DFT results

K₂Cu₂Te₅ (space group Cmcm)
functional: r2SCAN+rVV10
Cu–Cu nearest-neighbor distance: 2.51 angstrom
nearest-neighbour Cu–Te distance: 2.59 angstrom
Te–Te nearest-neighbor distance: 2.82 angstrom
nearest-neighbour K–Te distance: 3.61 angstrom

C8H12I2N4Se2 (space group P-1)
functional: r2SCAN+rVV10
nearest-neighbour H–N distance: 1.03 angstrom
nearest-neighbour C–H distance: 1.08 angstrom
nearest-neighbour C–N distance: 1.34 angstrom
nearest-neighbour C–Se distance: 1.89 angstrom
nearest-neighbour H–I distance: 2.49 angstrom